Task: estimate the PBEsol result for a sheet of WMoSe4 (+2% biaxial strain in its plane).
Answer: hole effective mass (harmonic mean over directions) 0.495 mₑ, energy relative to the unstrained structure 10.58 meV/atom and average in-plane stress σ2D (+ tensile, − compressive) 2.722 N/m